Computed values

Crystal	Space group	System	Theory	Static k value
Li2LaAlO4	I-42m	+0.8% biaxial strain in the (110) plane	r2SCAN+D3(BJ)	13.3
PbCdTl2Br6	R3	-	r²SCAN	16.8